Calculations on a (100)-cut slab of Mg6AuGa (thickness ≈ 7 Å, indexed as {110} in the underlying tetragonal cell, Cd substituted for the outermost Mg) with hybrid DFT (HSE06) yield a theoretical bandgap energy of 0.0 eV.

With DFT (PBEsol), we obtain for Y2Pt9Sb (P4/mmm) an average DOS within approximately ±0.4 eV of the Fermi level of 0.492 states/eV per atom.

Calculations on a neutral Co-on-Ge antisite in MnCo2Ge (P4/mmm) (32-site supercell, all Δμ = 0 relative to the elemental phases) with DFT (r2SCAN) yield an E_form of 0.4 eV.

With DFT (r2SCAN), we obtain for Ag3SbO4 (P4122) (remark: doubtful: the gap is so narrow that the bands may be inverted) an average electron effective mass of 0.39 m₀.

With DFT (LDA), we obtain for Ti4InSnC2 (P-6m2) a theoretical bandgap energy of 0.0 eV.

With DFT (r2SCAN), we obtain for ZrTi4(0 0 1) surface (I4/m) (8.3 Å thick layer) a mean NN distance of 2.769 Å, a slab thickness between the outermost nuclei of 6.406 Å and a shortest nearest-neighbor distance of 2.737 Å.

With DD-RSH-CAM, we obtain for Bi2Si3O9 (P63/m) a theoretical widest band gap in the vicinity of the Fermi level of 6.894 eV and a theoretical ε(lowest unoccupied) − ε(highest occupied) of 6.894 eV.

Calculations on the (100) surface of TaCo4Ga3 (I4/mmm) (10.2 Å film) with HISS yield a net magnetization of 0.6 μ_B/atom.